First-principles data

Task: estimate the MACE-MPA-0 (machine-learned potential) result for cubic Li7 Pt1 in Fm-3m.
Answer: enthalpy of formation -0.17 eV/atom

Task: estimate the rev-vdW-DF2 result for VPtS4 in Cm (spins 120° spiral).
Answer: mean nearest-neighbour distance 2.332 angstrom

Task: estimate the rVV10 result for monoclinic C12H6S6 in C2/c.
Answer: V/N 13.8 A^3/atom

Task: estimate the rSCAN result for rhombohedral Bi1 Fe1 Nb1 O6 Sr1 in R3 (-2.25% (0001) biaxial strain, out-of-plane dimension fixed).
Answer: net magnetic moment μ 0.40 μB per atom

Task: estimate the SevenNet-l3i5 (machine-learned potential) result for triclinic C12H12Br12 in P-1 (remark: doubtful: it includes the strain energy of another functional's geometry).
Answer: enthalpy of formation -0.03 eV/atom

Q: What does hybrid DFT (HSE06) give for B5AlN4Sb2 in R3 (remark: doubtful)?
A: The calculated lowest direct band-gap energy E_dir is 1.132 eV.

Task: estimate the DFT-PBEsol result for La2Sn2O7 in Fd-3m (-1.5% uniaxial strain along [110]).
Answer: V/N 13.8 A^3/atom

Task: estimate the DFT-PBEsol result for trigonal Al2 Au1 Pd1 in P-3m1 (in the unit cell of PdAuIn2).
Answer: electronic density of states near the Fermi level (within about 0.2 eV) 0.455 states/eV per atom, ⟨v_F⟩ 8.289 10⁵ m/s, G_VRH 15.98 GPa, modulus of elasticity (Hill average) 42.24 GPa, elastic stiffness c11 48.40 GPa and elastic stiffness c12 25.82 GPa

Q: What does BLYP give for Pd6In2SnSb in P-6m2?
A: The electronic density of states near the Fermi level (within about 0.2 eV) is 0.470 states/eV per atom.

Task: estimate the HSE06+D3 result for tetragonal Br1 Li1 O2 in P4_2/ncm.
Answer: calculated VBM–CBM gap 3.17 eV

Q: What does DFT-PBEsol give for orthorhombic Al2 In1 Pt1 Sn2 Sr3 in Amm2?
A: The enthalpy of formation is -0.61 eV/atom.

Task: estimate the DFT (r2SCAN) result for tetragonal Nb2 Rh1 Ta3 in P4/mmm.
Answer: V/N 17.3 A^3/atom